First-principles data

Q: What does RPBE//rev-vdW-DF2 give for the reaction PtCl* → Pt* + Cl* on Si-terminated PtSi(011) (axes b < a < c) (remark: an earlier saddle may be higher)?
A: The activation energy from the adsorbed reactant is 0.50 eV.

Task: estimate the RPBE//rev-vdW-DF2 result for the reaction Ru(Me-amd)2* → Ru(Me-amd)* + Me-amd* on Ru(10-15) (Me-amd: N,N'-dimethylacetamidinate) (remark: the barrier may be too low, as DFT didn't follow the whole path; the barrier may be far too high, as the path may not begin at the reactant's lowest pose).
Answer: activation energy from the adsorbed reactant 0.03 eV

Task: estimate the r²SCAN+rVV10//rev-vdW-DF2 result for Mo–Cl bond cleavage in adsorbed MoCl on Mo(111), leaving Mo* and Cl* (remark: the same calculation in rev-vdW-DF2 missed its lab check).
Answer: activation energy from the adsorbed reactant 0.41 eV

Q: What does r²SCAN+rVV10//rev-vdW-DF2 give for the surface step Al(acac)Cl$_2$(ads) → Al(acac)Cl(ads) + Cl(ads) on Al$_3$Sc(111) (Al/Sc termination) (acac: acetylacetonate) (remark: the same calculation in rev-vdW-DF2 missed its lab check)?
A: The activation energy from the adsorbed reactant is 0.41 eV and the transition-state energy relative to the gas-phase reactant is -1.51 eV.

Q: What does r²SCAN+rVV10//rev-vdW-DF2 give for the surface reaction cyclo[C(CCHO)CCHCHCH](ads) → cyclo[C(CCH)CCHCHCH](ads) + O(ads) on Rh(211) (remark: the same calculation in rev-vdW-DF2 missed its lab check; the slab's lower magnetic state isn't used)?
A: The activation energy from the adsorbed reactant is 1.45 eV.

Q: What does rev-vdW-DF2 give for the reaction Al(Me-amd)(C2H5)2* → Al(C2H5)2* + Me-amd* on Al-terminated RuAl(100) (Me-amd: N,N'-dimethylacetamidinate) (remark: this method missed its lab check)?
A: The activation energy from the adsorbed reactant is 0.65 eV and the transition-state energy relative to the gas-phase reactant is -1.27 eV.

Q: What does RPBE//rev-vdW-DF2 give for the reaction Al(C2H5)(Cp)* → Al(Cp)* + C2H5* on Al/Ni-terminated NiAl(110)?
A: The activation energy from the adsorbed reactant is 0.32 eV.

Task: estimate the r²SCAN+rVV10//rev-vdW-DF2 result for the reaction TiCpCl* → Ti(Cp)* + Cl* on N/Ti-terminated TiN(100) (remark: the same calculation in rev-vdW-DF2 missed its lab check).
Answer: activation energy from the adsorbed reactant 1.41 eV

Q: What does optB88-vdW//rev-vdW-DF2 give for the decomposition of SiFI2* into SiI2* and F* over Si/Ti-terminated TiSi2(131) in the C54 phase (lattice constants ordered a < b < c) (remark: the same calculation in rev-vdW-DF2 missed its lab check; the barrier may be far too high, as the path may not begin at the reactant's lowest pose; further bonds break past the saddle)?
A: The activation energy from the adsorbed reactant is 0.48 eV.

Task: estimate the r²SCAN+rVV10//rev-vdW-DF2 result for the reaction Al(N(CH3)2)2(Cp)* → Al(N(CH3)2)(Cp)* + N(CH3)2* on Al-terminated γ-TiAl(110) (remark: the same calculation in rev-vdW-DF2 missed its lab check; the slab's lower magnetic state isn't used).
Answer: activation energy from the adsorbed reactant 0.45 eV and transition-state energy relative to the gas-phase reactant -2.33 eV

Q: What does r²SCAN+rVV10//rev-vdW-DF2 give for the dissociation step CHC(ad) → CH(ad) + C(ad) on β-Mo$_2$N(001) with mixed Mo/N termination (remark: the same calculation in rev-vdW-DF2 missed its lab check; the saddle has no imaginary mode on a rigid slab; a much lower path may exist)?
A: The activation energy from the adsorbed reactant is 1.64 eV.

Q: What does optB88-vdW//rev-vdW-DF2 give for CH$_3$CH* dissociation to CH$_2$CH* + H* over the hexagonal MoSi$_2$(10$\bar{1}$1) surface with Si termination (remark: the same calculation in rev-vdW-DF2 missed its lab check)?
A: The activation energy from the adsorbed reactant is 0.91 eV.

Q: What does rev-vdW-DF2 give for AlH$_2$F(ads) → AlHF(ads) + H(ads) on CoAl(110) with mixed Al/Co termination (remark: this method missed its lab check)?
A: The activation energy from the adsorbed reactant is 0.01 eV and the transition-state energy relative to the gas-phase reactant is -3.44 eV.

Q: What does rev-vdW-DF2 give for the reaction cyclo[C(CF3)CHC(CF3)OSiHO]* → SiHOC(CF3)(CHC(CF3)(O))* on Ir(211) (remark: this method missed its lab check)?
A: The activation energy from the adsorbed reactant is 0.66 eV.

Task: estimate the optB88-vdW//rev-vdW-DF2 result for CH$_3$CH$_2$CH$_3$(ads) → CH$_3$CH$_2$CH$_2$(ads) + H(ads) on the Ni(111) surface (remark: the same calculation in rev-vdW-DF2 missed its lab check).
Answer: activation energy from the adsorbed reactant 0.84 eV and transition-state energy relative to the gas-phase reactant 0.40 eV

Q: What does optB88-vdW//rev-vdW-DF2 give for the reaction COOH* → CO* + OH* on Si-terminated NbSi2(10-12) (remark: the same calculation in rev-vdW-DF2 missed its lab check; the surface itself rearranges)?
A: The activation energy from the adsorbed reactant is 0.76 eV.

Task: estimate the RPBE//rev-vdW-DF2 result for OCHNCHC(O)O(ads) → OCHNCHCO(ads) + O(ads) on the Cu(111) surface.
Answer: activation energy from the adsorbed reactant 0.83 eV

Task: estimate the r²SCAN+rVV10//rev-vdW-DF2 result for the reaction Co(EtCp)* → Co* + (EtCp)* on Co(0001) (remark: the same calculation in rev-vdW-DF2 missed its lab check; the saddle has no imaginary mode on a rigid slab).
Answer: activation energy from the adsorbed reactant 0.68 eV

Q: What does optB88-vdW//rev-vdW-DF2 give for Al(CH$_3$)I$_2$_ads → Al(CH$_3$)I_ads + I_ads on aluminum-terminated Al$_3$Ta(110) (remark: the same calculation in rev-vdW-DF2 missed its lab check)?
A: The activation energy from the adsorbed reactant is 0.30 eV and the transition-state energy relative to the gas-phase reactant is -1.87 eV.

Task: estimate the r²SCAN+rVV10//rev-vdW-DF2 result for the reaction CF3C(O)CC(CF)O* → CC(O)CC(CF3)O* + F* on Al-terminated θ-CuAl2(001) (remark: the same calculation in rev-vdW-DF2 missed its lab check; the surface itself rearranges).
Answer: activation energy from the adsorbed reactant 0.41 eV

Task: estimate the RPBE//rev-vdW-DF2 result for SiI* → I* + Si* on Co/Si-terminated CoSi(100).
Answer: activation energy from the adsorbed reactant 0.16 eV

Q: What does RPBE//rev-vdW-DF2 give for Rh(CH$_2$CHCH$_2$)(CH$_2$CCH$_2$) dissociation into Rh(CH$_2$CHCH$_2$) and CH$_2$CCH$_2$ on the Si-terminated (011) surface of MnP-type RhSi (lattice axes b < a < c)?
A: The activation energy from the adsorbed reactant is 0.82 eV.

Q: What does r²SCAN+rVV10//rev-vdW-DF2 give for the reaction WO(C2H5)Cl3* → WOCl3* + C2H5* on W(110) (remark: the same calculation in rev-vdW-DF2 missed its lab check; a lower path, on which other bonds change too, may exist; only an estimate, as no saddle converged)?
A: The activation energy from the adsorbed reactant is 1.18 eV.